{"formula": "ZrWN2", "sg": "P-6", "case": "-1.5% biaxial strain in the (10-10) plane, other dimensions held", "xc": "PBE", "average nearest-neighbour interatomic distance [Å]": 2.088, "shortest bond length from N to its first coordination sphere [Å]": 1.998, "largest N–ligand distance in the first coordination shell [Å]": 2.240}
{"formula": "FeSe", "case": "2D form", "xc": "PBEsol", "remark": "doubtful: the cells may be in different spin or electronic states, so their differences needn't come from the stated change", "average nearest-neighbour interatomic distance [Å]": 2.277, "thickness excluding van der Waals radii [Å]": 2.764, "a-axis length [Å]": 3.618, "Se-site bond length averaged over the 4 nearest neighbours [Å]": 2.277}
{"formula": "TiTaNbMo₃", "sg": "#35", "case": "under +2.25% shear between [001] and [010]", "xc": "r2SCAN", "average nearest-neighbour interatomic distance [Å]": 2.723, "shortest bond length from Ta to its first coordination sphere [Å]": 2.746, "largest Ta–ligand distance in the first coordination shell [Å]": 2.815}
{"formula": "YAuOSe", "sg": "#160", "case": "cell parameters taken from YAgOSe", "xc": "PBEsol", "average nearest-neighbour interatomic distance [Å]": 2.388, "Au-site bond length averaged over the 6 nearest neighbours [Å]": 2.779}
{"formula": "Ni₉Ga₃C", "sg": "#123", "case": "ε_biax = +1.5% in the (001) plane, all other strains zero", "xc": "PBE", "average nearest-neighbour interatomic distance [Å]": 2.264, "shortest bond length from Ni to its first coordination sphere [Å]": 1.859, "largest Ni–ligand distance in the first coordination shell [Å]": 2.672}
{"formula": "Ca₅Ga₂As₆", "sg": "#55", "case": "ε_biax = +2.4% in the (100) plane, all other strains zero", "xc": "r2SCAN", "average nearest-neighbour interatomic distance [Å]": 2.715, "shortest bond length from Ga to its first coordination sphere [Å]": 2.482, "largest Ga–ligand distance in the first coordination shell [Å]": 2.710}
{"formula": "In₂Al₂P₃As", "sg": "#160", "case": "ε_biax = -3.6% in the (0001) plane, all other strains zero", "xc": "PBE", "average nearest-neighbour interatomic distance [Å]": 2.390, "shortest bond length from As to its first coordination sphere [Å]": 2.425, "largest As–ligand distance in the first coordination shell [Å]": 2.614}
{"formula": "Ge₂Bi₃SbTe₈", "case": "2D form, both in-plane lattice constants changed by +3%", "xc": "PBEsol", "average nearest-neighbour interatomic distance [Å]": 3.004, "thickness excluding van der Waals radii [Å]": 10.59, "shortest bond length from Bi to its first coordination sphere [Å]": 3.047, "largest Bi–ligand distance in the first coordination shell [Å]": 3.269}
{"formula": "Ag₂In₂Bi", "sg": "#8", "case": "cell parameters taken from Ag₂In₂Sn", "xc": "PBEsol", "average nearest-neighbour interatomic distance [Å]": 2.929, "Bi-site bond length averaged over the 12 nearest neighbours [Å]": 3.153}
{"formula": "Zr₁₀AlGaPb₆", "sg": "#162", "case": "cell parameters taken from Zr₁₀AlGaSn₆", "xc": "r2SCAN", "average nearest-neighbour interatomic distance [Å]": 2.864, "Pb-site bond length averaged over the 9 nearest neighbours [Å]": 3.062}
{"formula": "Sr₂PbMoO₆", "sg": "#225", "case": "cell parameters taken from Sr₂CaMoO₆", "xc": "PBEsol", "average nearest-neighbour interatomic distance [Å]": 2.120, "Pb-site bond length averaged over the 6 nearest neighbours [Å]": 2.224}
{"formula": "CSi₃", "sg": "#115", "case": "under +1.5% shear between [100] and [001]", "xc": "PBEsol", "average nearest-neighbour interatomic distance [Å]": 2.046, "shortest bond length from Si to its first coordination sphere [Å]": 1.972, "largest Si–ligand distance in the first coordination shell [Å]": 2.280}
{"formula": "orthorhombic LaInO₃", "sg": "#62", "case": "ε_biax = +2% in the (001) plane, all other strains zero", "xc": "PBE", "average nearest-neighbour interatomic distance [Å]": 2.254, "shortest bond length from In to its first coordination sphere [Å]": 2.204, "largest In–ligand distance in the first coordination shell [Å]": 2.265}
{"formula": "Fe₃Co₃Mg₂C₂", "sg": "#99", "case": "cell parameters taken from Fe₃Co₃Zn₂C₂", "xc": "PBEsol", "average nearest-neighbour interatomic distance [Å]": 1.999, "Mg-site bond length averaged over the 12 nearest neighbours [Å]": 2.622}
{"formula": "TiZrNTe2", "case": "sheet, -0.75% biaxial strain in its plane", "xc": "PBEsol", "average nearest-neighbour interatomic distance [Å]": 2.461, "thickness excluding van der Waals radii [Å]": 6.404, "shortest bond length from Te to its first coordination sphere [Å]": 2.787, "largest Te–ligand distance in the first coordination shell [Å]": 2.931}
{"formula": "W₃Mo₅", "sg": "#5", "case": "ε_biax = +2.4% in the (001) plane, all other strains zero", "xc": "r2SCAN", "average nearest-neighbour interatomic distance [Å]": 2.751, "shortest bond length from W to its first coordination sphere [Å]": 2.751, "largest W–ligand distance in the first coordination shell [Å]": 2.804}
{"formula": "Ni₂AgCu₃", "sg": "#6", "case": "ε_biax = +2.4% in the (001) plane, all other strains zero", "xc": "PBEsol", "average nearest-neighbour interatomic distance [Å]": 2.518, "shortest bond length from Cu to its first coordination sphere [Å]": 2.483, "largest Cu–ligand distance in the first coordination shell [Å]": 2.715}
{"formula": "GeSi13", "sg": "R3m", "case": "-3% uniaxial strain along [1-100], other dimensions held", "xc": "PBE", "average nearest-neighbour interatomic distance [Å]": 2.335, "shortest bond length from Ge to its first coordination sphere [Å]": 2.353, "largest Ge–ligand distance in the first coordination shell [Å]": 2.407}
{"formula": "BaSc₂HfO₆", "sg": "#121", "case": "cell parameters taken from BaAl₂HfO₆", "xc": "PBEsol", "average nearest-neighbour interatomic distance [Å]": 2.018, "Sc-site bond length averaged over the 6 nearest neighbours [Å]": 1.965}
{"formula": "In₅SbSe₂Te₇", "sg": "#156", "case": "cell parameters taken from Bi₅SbSe₂Te₇", "xc": "r2SCAN+D3(BJ)", "average nearest-neighbour interatomic distance [Å]": 2.937, "In-site bond length averaged over the 6 nearest neighbours [Å]": 3.003}
{"formula": "Ti₃SiO₈", "sg": "#10", "case": "ε_biax = -3.6% in the (001) plane, all other strains zero", "xc": "PBEsol", "average nearest-neighbour interatomic distance [Å]": 1.833, "shortest bond length from Ti to its first coordination sphere [Å]": 1.872, "largest Ti–ligand distance in the first coordination shell [Å]": 1.958}
{"formula": "In₂SeS", "sg": "#160", "case": "under +2.25% shear between [1-100] and [0001]", "xc": "PBE+D3(BJ)", "average nearest-neighbour interatomic distance [Å]": 2.597, "shortest bond length from Se to its first coordination sphere [Å]": 2.638, "largest Se–ligand distance in the first coordination shell [Å]": 2.642}
{"formula": "Hf₃V₂N₅", "sg": "#166", "case": "cell parameters taken from Hf₃Ti₂N₅", "xc": "PBE", "average nearest-neighbour interatomic distance [Å]": 2.198, "V-site bond length averaged over the 6 nearest neighbours [Å]": 2.159}
{"formula": "BaZn2As2", "sg": "Pnma", "case": "+3% uniaxial strain along [100], other dimensions held", "xc": "LDA", "average nearest-neighbour interatomic distance [Å]": 2.636, "shortest bond length from As to its first coordination sphere [Å]": 2.476, "largest As–ligand distance in the first coordination shell [Å]": 2.579}
{"formula": "hexagonal Laves phase NbFe₂", "case": "under +0.75% shear between [0001] and [1-100]", "xc": "PBE", "average nearest-neighbour interatomic distance [Å]": 2.525, "shortest bond length from Fe to its first coordination sphere [Å]": 2.379, "largest Fe–ligand distance in the first coordination shell [Å]": 2.421}
{"formula": "PdNi₃SiGe₃", "sg": "#6", "case": "under +3.38% shear between [001] and [010]", "xc": "PBEsol", "average nearest-neighbour interatomic distance [Å]": 2.340, "shortest bond length from Pd to its first coordination sphere [Å]": 2.421, "largest Pd–ligand distance in the first coordination shell [Å]": 2.907}
{"formula": "SrZrO₃", "sg": "#140", "case": "cell parameters taken from SrRuO₃", "xc": "PBE", "average nearest-neighbour interatomic distance [Å]": 2.112, "Zr-site bond length averaged over the 6 nearest neighbours [Å]": 2.028}
{"formula": "TaTi₃Si₂Ge₂", "sg": "#47", "case": "+4.5% axial strain along [010] at fixed cross-section", "xc": "r2SCAN", "average nearest-neighbour interatomic distance [Å]": 2.603, "shortest bond length from Ta to its first coordination sphere [Å]": 2.637, "largest Ta–ligand distance in the first coordination shell [Å]": 3.030}
{"formula": "Cd₂Zn₃Se₂Te₃", "sg": "#160", "case": "cell parameters taken from Mg₂Zn₃Se₂Te₃", "xc": "PBE", "average nearest-neighbour interatomic distance [Å]": 2.626, "Cd-site bond length averaged over the 4 nearest neighbours [Å]": 2.692}
{"formula": "MgZnO₂", "sg": "#160", "case": "ε_biax = +1.5% in the (0001) plane, all other strains zero", "xc": "PBE", "average nearest-neighbour interatomic distance [Å]": 2.009, "shortest bond length from O to its first coordination sphere [Å]": 2.007, "largest O–ligand distance in the first coordination shell [Å]": 2.033}
{"formula": "Ga₃PAs₂", "sg": "#156", "case": "ε_biax = +1.5% in the (0001) plane, all other strains zero", "xc": "PBE", "average nearest-neighbour interatomic distance [Å]": 2.456, "shortest bond length from P to its first coordination sphere [Å]": 2.398, "largest P–ligand distance in the first coordination shell [Å]": 2.462}
{"formula": "TiHfSi₄", "sg": "#22", "case": "cell parameters taken from TiVSi₄", "xc": "PBE", "average nearest-neighbour interatomic distance [Å]": 2.499, "Hf-site bond length averaged over the 10 nearest neighbours [Å]": 2.638}